Calculated properties

We ran rev-vdW-DF2 on the decomposition of adsorbed HCN to adsorbed CH and adsorbed N on silicon-terminated tetragonal WSi2(112) with 12.1 preadsorbed nitrogen atoms per square nanometer (surface cell area 1.24 nm²) (remark: the layer has a lower arrangement that the search missed; the barrier may be too high, as the path starts above the reactants' lowest state; the saddle has no imaginary mode on a rigid slab; the surface itself rearranges; counts from the reactant's rearranged layer; the top may be too high, as its layer is in a higher form than the reactant's; may include a further rebuilding of the surface; a lower path, on which other bonds change too, may exist; the barrier may be too low, as DFT didn't follow the whole path) and found that its length of the breaking C-N bond in the transition state is 2.21 angstrom, its Bader charge on the adsorbate in the transition state (net) is -2.79 e and its ΔE_ZPE‡ for the forward reaction is -0.04 eV.
We ran rev-vdW-DF2 on the reaction CH2C(CH2)NCH* → CH2C(CH2)N* + CH* on Ni/Si-terminated NiSi(010) (axes b < a < c) (remark: the saddle has no imaginary mode on a rigid slab) and found that its length of the breaking C-N bond in the transition state is 2.58 angstrom, its Bader charge on the adsorbate in the transition state (net) is -2.82 e and its ΔE_ZPE‡ for the forward reaction is -0.10 eV.